DFT results

## rutile MgF₂
LDA results
calculated smallest direct gap: 6.463 eV
measured: band gap = 12.2 eV

## SiO2 (space group I41/amd), -2.4% uniaxial strain along [100]
RPBE results
energy relative to the unstrained cell: 6.640 meV/atom
uniaxial stress, positive in tension: -10.16 GPa

## RuCo₃Si₄ (space group R3, rhombohedral)
PET-OMat-S (machine-learned potential) results
volume: 12 Å³ per atom

## BiSbSTe₂ (space group Pm, monoclinic)
PBEsol+D3 results
calculated band gap: 0.2 eV

## MnI₂, sheet, in the unit cell of MgI₂
GGA-PBEsol results
mean distance to the nearest neighbour: 2.877 Å
height between the outermost atoms: 3.224 Å
mean distance from the Mn site to its 6 nearest neighbours: 2.877 Å

## LiAuO (space group I4/mmm, tetragonal), in the unit cell of LiAgO
HSE06 results
calculated smallest direct gap: 2.659 eV

## Fe₉AuSn₂ (space group Cmmm, orthorhombic)
MACE-MPA-0 (machine-learned potential) results
bulk modulus: 148 GPa

## ordered W₀.₅Mo₀.₅Te₂ (space group P6̄m2, hexagonal)
LDA results
remark: without LO-TO splitting
top optical phonon: 295 cm⁻¹